Calculated properties

Task: estimate the DFT (PBEsol) result for Cs2H5Na3 in No. 12 (remark: doubtful).
Answer: harmonic average of the effective mass of holes over crystal directions 1.362 m0

Q: What does r²SCAN+rVV10 give for BiSbTe3 in No. 8?
A: The harmonic average of the effective mass of holes over crystal directions is 0.174 m0.
As measured, BiSbTe3 (R-3m) has a hole mass of 0.14 m_e (single crystal, cyclotron mass, field normal to sample surface, p-type metallic sample, Shubnikov-de Haas oscillations).

Q: What does DFT (r2SCAN) give for CsKSe in No. 131?
A: The harmonic average of the effective mass of holes over crystal directions is 1.995 m0.

Task: estimate the DFT (PBEsol) result for LiPbRhTi in No. 216 (remark: doubtful).
Answer: harmonic average of the effective mass of holes over crystal directions 0.961 m0

Q: What does r²SCAN+D3(BJ) give for KCd2InSe2S2 in Fmm2?
A: The harmonic average of the effective mass of holes over crystal directions is 0.549 m0.

Task: estimate the DFT (r2SCAN) result for AlIn5Sb6 in No. 25.
Answer: harmonic average of the effective mass of holes over crystal directions 0.059 m0

Q: What does WC give for ZnSiO3 in R3c?
A: The harmonic average of the effective mass of holes over crystal directions is 1.999 m0.

Task: estimate the DFT (PBEsol) result for Cl2HIRb4 in No. 65 (remark: doubtful).
Answer: harmonic average of the effective mass of holes over crystal directions 3.363 m0

Task: estimate the DFT (PBEsol) result for BaF6Ta2 in No. 162 (remark: doubtful).
Answer: harmonic average of the effective mass of holes over crystal directions 0.296 m0

Task: estimate the DFT (r2SCAN) result for GaIrTiZn in No. 216.
Answer: harmonic average of the effective mass of holes over crystal directions 0.485 m0

Q: What does DFT (PBEsol) give for CsRbLiSb in P21/m (remark: doubtful)?
A: The harmonic average of the effective mass of holes over crystal directions is 1.633 m0.

Q: What does vdW-DF2 give for InN4Sc2Y in No. 99?
A: The harmonic average of the effective mass of holes over crystal directions is 0.387 m0.

Task: estimate the DFT (r2SCAN) result for CdZn3SnO6 in R3m.
Answer: harmonic average of the effective mass of holes over crystal directions 0.399 m0

Q: What does DFT (r2SCAN) give for S2Sc2Te in No. 164?
A: The harmonic average of the effective mass of holes over crystal directions is 0.343 m0.

Task: estimate the rVV10 result for AsCO3 in No. 166.
Answer: harmonic average of the effective mass of holes over crystal directions 0.737 m0

Task: estimate the DFT (LDA) result for Ca2S2Se3TeZn4 in No. 5.
Answer: harmonic average of the effective mass of holes over crystal directions 0.981 m0

Q: What does r²SCAN+D3(BJ) give for BiSb3SeTe5 in No. 8 (remark: doubtful: the gap is so narrow that the bands may be inverted)?
A: The harmonic average of the effective mass of holes over crystal directions is 0.121 m0.

Q: What does mTASK give for BaHgNaSb in No. 216?
A: The harmonic average of the effective mass of holes over crystal directions is 0.472 m0.

Q: What does DFT (PBEsol) give for Mg3S4Se2Zn3 in No. 156?
A: The harmonic average of the effective mass of holes over crystal directions is 0.407 m0, the G_VRH is 22.12 GPa, the E_Hill is 59.35 GPa, the elastic stiffness c11 is 95.08 GPa and the elastic stiffness c12 is 49.92 GPa.

Q: What does TASK give for Ga2Li2SSeTe2 in No. 1?
A: The harmonic average of the effective mass of holes over crystal directions is 0.586 m0.

Task: estimate the WC result for F6TlV in No. 166.
Answer: harmonic average of the effective mass of holes over crystal directions 1.554 m0

Task: estimate the DFT (r2SCAN) result for AlNb4O16Sb3 in No. 1 (remark: doubtful).
Answer: harmonic average of the effective mass of holes over crystal directions 3.398 m0

Task: estimate the DFT (PBEsol) result for Cd3PbTe4 in No. 8.
Answer: harmonic average of the effective mass of holes over crystal directions 0.540 m0, G_VRH 7.88 GPa, E_Hill 21.70 GPa, Voigt-Reuss-Hill Poisson ratio ν_VRH 0.377 and speed of sound (longitudinal, polycrystalline) 2.496 km s⁻¹

Task: estimate the DFT (r2SCAN) result for Ag3Cs2H5 in No. 12.
Answer: harmonic average of the effective mass of holes over crystal directions 1.256 m0

Task: estimate the DFT (LDA) result for K3O4V in No. 44.
Answer: harmonic average of the effective mass of holes over crystal directions 2.558 m0

Task: estimate the hybrid DFT (HSE06) result for K4SSe in No. 123 (remark: doubtful).
Answer: harmonic average of the effective mass of holes over crystal directions 3.293 m0

Task: estimate the TASK result for BiI6InRb2 in No. 146.
Answer: harmonic average of the effective mass of holes over crystal directions 0.146 m0

Q: What does TASK give for AcN4PZn2 in No. 121?
A: The harmonic average of the effective mass of holes over crystal directions is 0.758 m0.

Q: What does DFT (PBEsol) give for AlCsSe3 in No. 9?
A: The harmonic average of the effective mass of holes over crystal directions is 1.271 m0.

Q: What does DFT (r2SCAN) give for PSeSn in No. 71 (remark: doubtful: the gap is so narrow that the bands may be inverted)?
A: The harmonic average of the effective mass of holes over crystal directions is 0.629 m0.

Q: What does rVV10 give for Zr3TiF8 in R3m?
A: The harmonic average of the effective mass of holes over crystal directions is 1.194 m0, the G_VRH is 37.56 GPa, the E_Hill is 92.28 GPa, the elastic stiffness c11 is 222.3 GPa, the elastic stiffness c12 is 42.30 GPa and the elastic stiffness c13 is 19.71 GPa.

Task: estimate the DFT (PBEsol) result for Ca2GeTe3 in P-3m1 (remark: doubtful).
Answer: harmonic average of the effective mass of holes over crystal directions 0.761 m0